amorphous InGaZnO$_4$ with a surface OH density of 6.9 nm⁻², band of the antisymmetric C-H stretch of CH2 bonded to C and N (2 modes per cell) at the reacting site before the step O-H* + O-SiH2(NEt2)* → (O)2SiH2* + HNEt2 (earlier: SiH2(NEt2)2 binds at O-H and loses NEt2 as HNEt2), slab model with a cell area of 1.2 nm² by r2SCAN+rVV10 (remark: not checked against measurements; one small patch, and a learned potential made the glass) => IR intensity per cell with the field normal to the surface 1.7 km/mol
gaseous Fe(dmbd)(CO)3⁺, doublet, cation of: tricarbonyl(2,3-dimethylbutadiene)iron by r2SCAN-D4//ωB97X-D3(BJ) => ΔE$_{elec}$ (quartet − doublet) 1.31 eV
SiO$_2$(101) (α-cristobalite, 4.9 single silanols/nm²), band of the Si-O stretch of O bonded to Si and Y (the lower in wavenumber of 2 such; one mode per cell) at the reacting site before the step Y-O-H* + HfCl4 → Y-O-HfCl3* + HCl (earlier: YCp3 binds at O-H and loses Cp as CpH, then H2O replaces the grafted group's Cp with OH, releasing CpH (twice)), slab model with a cell area of 1.6 nm² by rev-vdW-DF2 (remark: such values missed their lab check in r2SCAN+rVV10; one OH had gained or lost an atom beforehand, which the equation doesn't show) => vibrational frequency in the harmonic approximation 1014 cm⁻¹
the aqueous oxidation of the Si-Si bond of SiHF2-SiH3 (a cluster model of silicon) by ClO⁻, 3 further explicit waters, etchant at 1 mol/L, multistep oxidation by ωB97M-V/C-PCM//B3LYP-D4 (remark: this method missed its lab check; another path, with a much lower barrier, may be taken instead; a deeper minimum may come first, from which it would be higher; rough, as its top isn't a saddle; only the oxidant's O transfer was searched, and its Cl transfer may be much faster) => ΔG‡ at 25 °C (maximum rise in G from the reactants or any prior minimum) 29.3 kJ mol⁻¹, decadic logarithm of the Eyring–Polanyi rate per bond in s⁻¹ at 25 °C with etchant at 1 mol dm⁻³ 7.7
non-crystalline In–Ga–Zn oxide with [In]:[Ga]:[Zn] = 1:1:4, O atom (bonded to 1 Ga and 3 Zn at 1.86 to 2.05 Å), defect-free, melt-quenched sample 5 by r2SCAN (remark: such values missed their lab check; a learned potential made the glass) => nuclear quadrupole coupling constant C_Q of ¹⁷O -2.41 MHz, quadrupole asymmetry parameter η 0.36
antipolar orthorhombic Hf$_{0.5}$Zr$_{0.5}$O$_2$ (Pbca) with 3.12% C substitution on the anion sublattice and 3.12% compensating vacancies on the O sublattice, stress-free, Hf$_{16}$Zr$_{16}$C$_2$O$_{60}$ SQS supercell, one configuration by r2SCAN+rVV10 => effective coordination number of C 3.9, mean bond length of carbon atoms 2.168 angstrom
non-crystalline In–Ga–Zn oxide with [In]:[Ga]:[Zn] = 3:1:1, In atom (bonded to 6 O; 3.21 Å from the defect) at interstitial H (charge -1; as a hydroxyl; nearest metals Zn at 2.3 Å, In at 2.4 Å, In at 2.5 Å, In at 3.0 Å and In at 3.2 Å) by r2SCAN (remark: such values missed their lab check, which had only other elements; a learned potential made the glass; it may ionize in a larger cell; metals trap two of the electrons, and in HSE06 such forms are almost never as stable as charge +1) => ¹¹⁵In quadrupolar coupling constant C_Q 261 MHz, quadrupole asymmetry parameter η 0.26
Ge in place of one Si atom 2.6 Å below the Si/Ti-terminated Ti5Si3(0001) surface by rev-vdW-DF2 => signed vertical distance of Ge above the clean slab's top atoms -2.58 angstrom, distance of Ge from the ideal lattice position 0.02 angstrom, nearest-neighbor Ge–Ti distance 2.60 angstrom, nearest-neighbor Ge–Si distance 3.01 angstrom, q$_{Bader}$(Ge) -1.55 e, maximum host-atom displacement Δr$_{max}$ 0.03 angstrom
amorphous In-Zn-O with In:Zn = 1:5, 78 O atoms, defect-free, melt-quenched sample 6 by r2SCAN (remark: such values missed their lab check; a learned potential made the glass) => avg. ¹⁷O QCC magnitude (C_Q, all sites) 2.55 MHz, ¹⁷O QCC C_Q (mean magnitude over the 8 oxygen atoms coordinated to 3 metal centers) 3.52 MHz, ¹⁷O QCC C_Q (mean magnitude over the 69 oxygen atoms coordinated to 4 metal centers) 2.45 MHz
monoclinic HfO2 in P21/c, Y on Hf's site next to interstitial Li, charge +1, spin 1/2, about C1 symmetry, nucleus: O with 3 Hf at 2.04 to 2.18 Å, 2.65 Å from the atom with the most spin by r2SCAN on HSE06 geometries (remark: a lower, rearranged state exists) => oxygen-17 quadrupole coupling constant (QCC) -1.96 MHz, spin density integrated over the atom's Voronoi cell 0.120 electrons
surface-bound C$_2$H$_6$ on aluminum-terminated NiAl(100) by r2SCAN+rVV10//rev-vdW-DF2 (remark: the same calculation in rev-vdW-DF2 missed its lab check on binding energies) => ΔG$_{ads}$ (harmonic approximation, 200 °C, 10 Pa) 0.73 eV, ΔG$_{ads}$ (harmonic approximation, 300 °C, 10 Pa) 0.90 eV, ΔG$_{ads}$ (harmonic approximation, 400 °C, 10 Pa) 1.08 eV
pristine Ir(111), surface Ir atom (bonded to 9 Ir, and to Co of the adsorbate; level with the adsorbate-free surface's top heavy atom) beside reacted Co(CO)3(NO) (split into C2CoNO3 (on Ir) and CO (on Ir)), adsorption density 0.98 nm⁻² by r2SCAN+rVV10 (remark: other products may be lower) => minimum bond distance r$_{min}$(Ir–Ir) 2.66 angstrom, maximum Ir–Ir bond length 2.79 angstrom, Ir–Co(ads) bond length 2.46 angstrom
Ni(CH$_2$CHCH$_2$)$_2$_ad → Ni(CH$_2$CHCH$_2$)_ad + CH$_2$CHCH$_2$_ad on I-precovered NiSi$_2$(111) (Si-term., 5.2 I_ad/nm²), periodic surface cell of 1.15 square nanometres by optB88-vdW//rev-vdW-DF2 (remark: the same calculation in rev-vdW-DF2 missed its lab check on clean surfaces' barriers) => activation energy from the adsorbed reactant 0.16 eV, energy of the activated complex relative to the reactant in the gas phase -1.66 eV, transition-state destabilization relative to the clean surface, both energies referenced to the gas (positive = less stable) 1.17 eV
(0001) surface of β-Si$_3$N$_4$ bearing 6.0 NH$_2$ and 6.0 NH per square nanometer, band of the N-C stretch of CH3 bonded to N (mixed with the N-C stretch of CH2 bonded to C and N; C-C stretch of CH3 bonded to C; one mode per cell) at the reacting site after the step N-Hf(NH2)(NEtMe)2* + NH3 → N-Hf(NH2)2(NEtMe)* + HNEtMe (earlier: Hf(NEtMe)4 binds at N-H and loses NEtMe as HNEtMe, then NH3 replaces the grafted group's NEtMe with NH2, releasing HNEtMe), slab model with a cell area of 1.5 nm² by rev-vdW-DF2 (remark: not checked against measurements; the product may have lower forms) => IR intensity per cell with the field normal to the surface 2.2 km/mol
second transition state in the aqueous cleavage of the Si-Si bond of Si(OH)-Si at a corner of a ten-atom cage cut from silicon and capped with H, as on a (111) face (a cluster model of silicon) by HF with H3O⁺, 3 further explicit waters, etchant at 1 mol/L, its parts already together, associative path; at this point: Si-Si breaks and 3 H transfers by ωB97M-V/SMD//B3LYP-D4 => intrinsic atomic orbital (IAO) charge on the Si center 1.13 e, IAO charge on the leaving Si -0.27 e
zinc blende aluminum arsenide, Re-for-Al substitution by r2SCAN with HSE06 band edges => maximum stable charge state, q$_{max}$ 2 e
InSb (F-43m) with Si on 3.12% of the Sb sites (4.5×10²⁰ cm⁻³), periodic array of neutral dopants, at the undoped r2SCAN+rVV10 lattice, no spin-orbit coupling by LAK on r2SCAN geometries (remark: not checked against measurements) => Fermi velocity relative to that of the undoped band, corrected for supercell zone folding 0.99, unfolded-band spectral weight at k$_F$ 99 %, Si-projected weight of the band at E$_F$ 1.6 %, wavefunction weight of the undoped band on the replaced atom at k$_F$ 2.4 %
the reaction SiH3N(CH3)2* → N(CH3)2* + SiH3* on Ni/Si-terminated NiSi(010) (axes b < a < c) by optB88-vdW//rev-vdW-DF2 (remark: not checked against measurements; a pose with a barely broken bond is lower) => reaction energy E$_{rxn}$, non-interacting separate adsorbates -0.20 eV
the aqueous cleavage of the Si-O bond of Si(OH)2F-OSi(OH)3 (a cluster model of SiO2) by acid hydrolysis with H3O⁺, 4 further explicit waters, etchant at 1 mol/L, associative path by ωB97M-V/SMD//B3LYP-D4 (remark: this method missed its lab check; a structure keeps a stray imaginary mode; probably too high, as the hydronium must stay beside the bond) => relative free energy ΔG of the adduct IM1 at 25 °C (separated reactants taken as zero) 43.8 kJ mol⁻¹
bare GaN(10$\bar{1}$0) slab, etch step *NH + HCl(g) → Cl (on 1 Ga) + *NH-H (HCl splitting its H-Cl bond; once the site has reacted with 1 HCl), lateral cell size: 0.99 nm² by r2SCAN+rVV10 => E$_{HOMO}$ (slab, before reaction, vs. vacuum) -6.34 eV, vacuum-referenced lowest unoccupied eigenvalue of the slab prior to the step -4.35 eV, vacuum-referenced energy of the slab's highest occupied state after reaction and desorption of any volatile product -6.67 eV, bottom of the slab's unoccupied states relative to vacuum at the end of the step, with any evolved gas removed -4.63 eV
3C-silicon carbide in F$\bar{4}$3m, F-for-C substitution, net charge +1, off-centre F in the optimised geometry by r2SCAN + T-matrix (remark: not checked against measurements; the defect's scattering is probably a little low; a charged defect's resonance can depend on the cell's size; its structure depends on the supercell's size) => lowest frequency of resonant phonon scattering, identified from phase shifts, sharp or broad 5.4 THz
a-In-Nb-O (In:Nb = 5:1) containing an H_i defect, mean over 6 sites with 3 In around the hydroxyl's O by HSE06 (remark: a learned potential made the glass; not checked against measurements) => minimum activation energy for a single proton jump to another O, charge state +1 0.70 eV
the reaction SiH3Cl* → SiH2Cl* + H* on Co/Si-terminated CoSi(100) precovered with 3.4 CO per nm², 1.17 nm² cell by RPBE//rev-vdW-DF2 (remark: the clean surface's value is doubtful) => transition-state destabilization relative to the clean surface, both energies referenced to the gas (positive = less stable) -0.05 eV
hydrogenated amorphous silicon carbide (SiC:H) with 42% H (modelled as Si40C44H60), reaction Si-Si + H2S → Si-SH + H-Si of one molecule with one Si-Si bond, at one 2.39 Å bond picked as typical, with the attacked Si bonded to 1 H, 2 C and 1 Si, and the leaving Si to 2 C and 2 Si at angles of 95°, 115° and 130° to the bond, in the product by r2SCAN+rVV10 (remark: the glass is a bond-switching model) => Bader charge on Si at the site of attack 2.67 e, q$_{Bader}$(leaving Si) 2.10 e, q$_{Bader}$(S of the molecule) -0.63 e, Bader charge on the transferred H atom -0.67 e
Si$_{30}$B$_8$O$_{72}$ glass (a borosilicate with cation ratio B:Si = 4:15), one triplet O2 molecule, at one cell's bottleneck, in a ring of 6 Si, 2 B and 8 O atoms, centred 2.05 Å from the nearest atom of the undisturbed glass, closest contact O to O 2.43 Å, at the transition state by r2SCAN+rVV10 (remark: the glass is a bond-switching model; the search can miss sites where the gas takes an electron or reacts) => q$_{Bader}$(molecule) -0.04 e, fraction of the free-molecule spin retained on the molecule 0.98, separation of the bonded atoms in the molecule 1.225 angstrom, maximum atomic displacement of the glass 0.41 angstrom, E$_{strain}$ (glass) 0.40 eV
Co diffusion in the Cu bulk by RPBE (remark: the same calculation in r2SCAN missed its lab check) => Arrhenius activation energy for diffusion, including any point-defect formation term 1.84 eV
La–Ti co-doped polar o-phase Hf$_{0.5}$Zr$_{0.5}$O$_2$ (Pca2_1) with La on 12.5% and Ti on 6.25% of cation sites, compensated by vacancies on 3.12% of O sites, zero stress, single Hf$_{13}$Zr$_{13}$La$_4$Ti$_2$O$_{62}$ SQS, single domain, axis 1 ∥ long axis, axis 3 ∥ P (fluorite reference) by PBEsol (remark: not checked against measurements) => d$_{31}$ 3.1 pm/V, d$_{32}$ -2.3 pm/V, d$_{15}$ 4.8 pm/V, d$_{24}$ 13.7 pm/V
Zn(C$_2$H$_5$)$_2$(ads) → Zn(C$_2$H$_5$)(ads) + C$_2$H$_5$(ads) on O-covered Ru(0001), initial O coverage 9.8 atoms nm⁻², periodic surface cell of 1.02 square nanometres by harmonic transition-state theory on rev-vdW-DF2 (remark: this method missed its lab check on clean surfaces' barriers; any barrier to entering the layer is left out; may be too fast, as any rise to the separated fragments isn't counted) => log10 of the reactive sticking probability at 300 °C, assuming no blocking by the layer 0.0
third transition state for cleavage of the Zr-O bond of Zr(OH)$_3$-OZr(OH)$_3$, a cluster model of ZrO$_2$, by HF$_2$⁻ in the presence of NH$_4$⁺ in aqueous solution, 3 further explicit waters, etchant at 1 mol/L, its parts already together, a path on which the metal first binds the new group; at this point: 2 H transfers by ωB97M-V/SMD//B3LYP-D4 => Wiberg bond index of the Zr–O bond to the leaving group 0.60, intrinsic atomic orbital (IAO) charge on the Zr center 1.81 e, IAO charge on the leaving O -0.85 e
RuSi in Pm-3m, Ni on Si's site, rich limits set by the pure elements or spontaneous vacancies, ignoring other compounds by PBEsol on r2SCAN geometries (remark: not checked against measurements; may not be converged with the cell's size) => Ni impurity formation energy in the Ru-rich limit, referenced to bulk Ni 0.19 eV, Ni impurity formation energy in the Si-rich limit, referenced to bulk Ni 1.11 eV
amorphous In-Zn-O with In:Zn = 1:2, O atom (neighbours Zn at 1.90 Å (which has 5 O), Zn at 1.99 Å (5 O), In at 2.12 Å (6 O), In at 2.27 Å (5 O)), defect-free, melt-quenched sample 7 by r2SCAN (remark: not checked against measurements; a learned potential made the glass) => initial-state contribution to the O 1s binding energy shift from the average over O atoms in the defect-free film -0.09 eV
the gas-phase reaction Al(OAc)3 → Al(OAc)2 + OAc by a collision-limit estimate on PBE0-D3(BJ) (remark: not checked against measurements) => log10 of an upper bound on the high-pressure rate constant in s⁻¹ at 200 °C -40.2, log10 of an upper bound on the high-pressure rate constant in s⁻¹ at 300 °C -29.5, log10 of an upper bound on the high-pressure rate constant in s⁻¹ at 400 °C -22.1